Computed values

Q: What does r2SCAN+rVV10 give for a disordered solid solution of Cr0.062Pb0.938S (space group Fm-3m)?
A: The heat of formation is -0.66 eV/atom.

Q: What does r2SCAN+U give for a disordered solid solution of ZnAl1.25V0.75O4 (space group I41/amd)?
A: The heat of formation is -2.73 eV/atom.

Task: estimate the DFT (r2SCAN) result for a random alloy of AgGa0.733Al0.267O2 (space group R-3m).
Answer: heat of formation -1.62 eV/atom

Q: What does DFT (r2SCAN) give for rhombohedral Ca1 Ni3 (space group R-3m)?
A: The heat of formation is -0.12 eV/atom.

Q: What does DFT (r2SCAN) give for Ba5Cr5O14 (space group P-3m1)?
A: The heat of formation is -2.71 eV/atom.

Task: estimate the r2SCAN+rVV10 result for monoclinic Cl4 Na1 O1 Ta1 (space group C2).
Answer: heat of formation -2.09 eV/atom

Q: What does r2SCAN+U give for a disordered solid solution of Bi2Fe1.5Al2.5O9 (space group Pbam)?
A: The heat of formation is -2.30 eV/atom.

Q: What does DFT (r2SCAN) give for a disordered solid solution of HfTaSi (space group I4/mcm)?
A: The heat of formation is -0.69 eV/atom.

Q: What does DFT (r2SCAN) give for a disordered solid solution of Ca4Ir0.25Pt0.75O6 (space group R-3c)?
A: The heat of formation is -2.58 eV/atom.

Q: What does r2SCAN+rVV10 give for a random alloy of CuGaTeS (space group I-42d)?
A: The heat of formation is -0.46 eV/atom.

Task: estimate the r2SCAN+rVV10 result for monoclinic Mo1 O2 Sn1 (space group C2/m).
Answer: heat of formation -1.38 eV/atom

Task: estimate the DFT (r2SCAN) result for a disordered solid solution of In2Si1.3Ge0.7O7 (space group C2/m).
Answer: heat of formation -2.27 eV/atom

Q: What does DFT (r2SCAN) give for perovskite CaFeO3 (space group Pnma)?
A: The heat of formation is -2.27 eV/atom.

Task: estimate the r2SCAN+rVV10 result for rhombohedral Br1 N1 Pa1 (space group R-3m).
Answer: heat of formation -1.98 eV/atom

Q: What does DFT (r2SCAN) give for a disordered solid solution of SrGaAl3O7 (space group C2/c)?
A: The heat of formation is -3.06 eV/atom.

Task: estimate the DFT (r2SCAN) result for a random alloy of Cu2Zn0.5Mn0.5SiSe4 (space group Pmn21).
Answer: heat of formation -0.50 eV/atom

Task: estimate the r2SCAN+rVV10 result for hexagonal I7 Nb3 Te1 (space group P63mc).
Answer: heat of formation -0.68 eV/atom

Task: estimate the DFT (r2SCAN) result for a disordered solid solution of Ca1.75Y0.25Ru2O7 (space group Fd-3m).
Answer: heat of formation -2.05 eV/atom

Q: What does r2SCAN+rVV10 give for SnSO4 (space group Pnma)?
A: The heat of formation is -1.52 eV/atom.
Measurements on it find a formation enthalpy of -887 kJ/mol.

Q: What does DFT (r2SCAN) give for a disordered solid solution of Mg0.875Zn0.125Al2O4 (space group Fd-3m)?
A: The heat of formation is -3.21 eV/atom.

Q: What does DFT (r2SCAN) give for a disordered solid solution of Ti0.762Ge0.238O2 (space group P42/mnm)?
A: The heat of formation is -2.94 eV/atom.

Task: estimate the DFT (r2SCAN) result for a disordered solid solution of Cu2CdSi0.5Ge0.5S4 (space group Pmn21).
Answer: heat of formation -0.58 eV/atom

Task: estimate the DFT (r2SCAN) result for a random alloy of ZnSi0.75Ge0.25N2 (space group Pna21).
Answer: heat of formation -0.80 eV/atom

Task: estimate the r2SCAN+rVV10 result for a disordered solid solution of ZnSnP1.792As0.208 (space group I-42d).
Answer: heat of formation -0.26 eV/atom

Q: What does DFT (r2SCAN) give for monoclinic Bi1 Ca2 O6 Pt1 (space group P21/c)?
A: The heat of formation is -1.84 eV/atom.

Task: estimate the DFT (r2SCAN) result for orthorhombic Cr2 Cu1 Pd6 (space group Fmmm).
Answer: heat of formation -0.14 eV/atom

Q: What does DFT (r2SCAN) give for a disordered solid solution of ScTa0.1Nb0.9O4 (space group P2/c)?
A: The heat of formation is -3.37 eV/atom.

Q: What does DFT (r2SCAN) give for a disordered solid solution of Y1.25Zr3.75Si3 (space group P63/mcm)?
A: The heat of formation is -0.79 eV/atom.

Task: estimate the r2SCAN+rVV10 result for rhombohedral Ba1 Ca1 Ga1 Pd1 (space group R3m).
Answer: heat of formation -0.53 eV/atom

Task: estimate the DFT (r2SCAN) result for α-Cu2P2O7 (space group C2/c).
Answer: heat of formation -1.81 eV/atom

Task: estimate the DFT (r2SCAN) result for a disordered solid solution of IrMg1.5Al1.5 (space group P63/mmc).
Answer: heat of formation -0.58 eV/atom

Task: estimate the DFT (r2SCAN) result for a disordered solid solution of Ti3Si0.714Ge0.286C2 (space group P63/mmc).
Answer: heat of formation -0.93 eV/atom